DFT results

When ScInGaAlS6 [R3] is calculated with PBEsol, the E_f is -0.98 eV atom⁻¹.